We ran B3LYP-D4/C-PCM on the intermediate in the aqueous cleavage of the Ga-P bond of Ga(OH)2(H2O)-PH2 (a cluster model of GaP) by acid hydrolysis with H3O⁺ (4 further explicit waters, etchant at 1 mol/L, hydrolysis; at this point: with the bond whole and no new group other than water on the metal) and found that its Ga-P distance (bond to the leaving group) is 2.400 Å.
We ran B3LYP-D4/C-PCM on the first transition state in the aqueous oxidation of the Ga-P bond of Ga(OH)2(H2O)-PH2 (a cluster model of GaP) by H2O2 (3 further explicit waters, etchant at 1 mol/L, multistep oxidation; at this point: P-O forms, O-O breaks and 2 H transfers) and found that its Ga-P distance (bond to the leaving group) is 2.345 Å and its magnitude of the imaginary frequency is 552 cm-1.